With HSE06@PBE, we obtain for w-BN (+1% uniaxial strain parallel to [11̄00]) a computed Eg of 6.54 eV. In the lab, unstrained BN (phase not stated) shows a band gap of 5.9 eV (298 K).
Calculations on double perovskite Ba₂ZnMoO₆ (under 4.5 GPa pressure) with PBE yield a computed Eg of 2.20 eV.
Calculations on Al₈Te₂Se₃S₃ [Cm, #8] (ε_biax = -2.25% in the (100) plane) with PBE0@PBE yield a computed Eg of 2.22 eV.
Calculations on Li₆NSb [P6̄m2, #187] with RPBE yield a computed Eg of 0.23 eV.
Calculations on InGa4P5 [R3m] with PBE yield a computed Eg of 0.95 eV.
Calculations on Ga₅AlN₃Sb₃ [Pm, #6] with PBE yield a computed Eg of 0.00 eV.
Calculations on an ultrathin sheet of BiSb₃Te₆ with PBE0@PBE yield a computed Eg of 1.69 eV.
Calculations on SrAl₂ZrO₆ [Imm2, #44] with HSEsol yield a computed Eg of 5.05 eV.
With r²SCAN, we obtain for ScBa₂NbO₆ [P4/mmm, #123] a computed Eg of 0.91 eV.
With HSE06@PBE, we obtain for TlO4I [F-43m] a computed Eg of 4.74 eV.
With PBEsol, we obtain for In₅GaN₆ [P3m1, #156] (ε_biax = -1.5% in the (0001) plane) a computed Eg of 0.00 eV.
With PBE, we obtain for Hf2ZrNbSe8 [P-3m1] a computed Eg of 0.00 eV.
Calculations on CuOsCa₂O₆ [Fm3̄m, #225] with PBE yield a computed Eg of 0.00 eV.
Calculations on NaLiTaVO₆ [R3, #146] (+2.4% (112̄0) biaxial strain, out-of-plane dimension fixed) with LDA yield a computed Eg of 2.13 eV.
Calculations on ordered Hg₀.₂₅Zn₀.₇₅S [P3m1, #156] (ε_biax = +1.5% in the (0001) plane) with PW91 yield a computed Eg of 0.79 eV.
With HSE06, we obtain for ordered Hf₀.₂₅Ti₀.₇₅O₂ [C222, #21] (ε_biax = -1% in the (001) plane) a computed Eg of 3.72 eV.
Calculations on InGa₂AlAs₄ [P4̄m2, #115] ([100] axis strained by -3.6%, remaining dimensions unchanged) with HSE06@PBE yield a computed Eg of 1.17 eV.
Calculations on LiYPCl [R3m, #160] (ε_biax = +1.5% in the (0001) plane) with HSE06@PBE yield a computed Eg of 2.82 eV.
Calculations on tetragonal BaTiO₃ with GW (G0W0 from PBE) yield a computed Eg of 3.32 eV. Experiment gives it a band gap of 3.4 eV (bulk).
With PBE, we obtain for Mg₅Zn₂O₇ [I4/mmm, #139] (+2.4% uniaxial strain parallel to [001]) a computed Eg of 2.18 eV.
With PBEsol, we obtain for YNi₂Si₂ [I4/mmm, #139] a computed Eg of 0.00 eV.
With vdW-DF, we obtain for MoC [P6₃/mmc, #194] a computed Eg of 0.00 eV. As measured, MoC (NaCl type, Fm-3m) has a band gap of 0 eV (a metal, no gap).
Calculations on MgCdZn₈O₁₀ [P3m1, #156] (+2% uniaxial strain parallel to [11̄00]) with PBE0@PBE yield a computed Eg of 2.48 eV.
Calculations on an ultrathin sheet of GeSb₂Se₂Te₂ (uniaxial ε = +0.75% along the shortest lattice translation) with rVV10 yield a computed Eg of 0.32 eV.
Calculations on SbTaC₂ [P6₃mc, #186] with revPBE yield a computed Eg of 0.00 eV.
With PBE, we obtain for GeSiO4 [I41md] a computed Eg of 2.89 eV.
With PBEsol, we obtain for 21R-SiC (-3% uniaxial strain parallel to [11̄00]) a computed Eg of 1.29 eV. As measured, unstrained SiC (21R, R3m) has a band gap of 2.86 eV (exciton energy gap, at 4.2 or 6 K).
Calculations on B2NP [P-6m2] (at 4.5 GPa) with PBE+D3 yield a computed Eg of 0.00 eV.
Calculations on HfSnSi₂O₈ [Immm, #71] with HSE06@PBE yield a computed Eg of 4.13 eV.
Calculations on PdNi₆AgIn₄ [Pmm2, #25] (+2.25% (001) biaxial strain, out-of-plane dimension fixed) with PBE yield a computed Eg of 0.00 eV.
Calculations on Ga₄TeSe₂S [P3m1, #156] (+1% uniaxial strain parallel to [112̄0]) with PBE0@PBE yield a computed Eg of 1.63 eV.
With HSEsol, we obtain for Cd₃O₂Se [P3̄m1, #164] a computed Eg of 0.00 eV.